Q: What does G0W0 from r2SCAN give for Co2S2BrCl [Pmm2]?
A: The G0W0-corrected r2SCAN minimum direct band gap is 0.57 eV and the G₀W₀/r²SCAN gap difference E_g(direct) − E_g(fundamental) is 0.00 eV.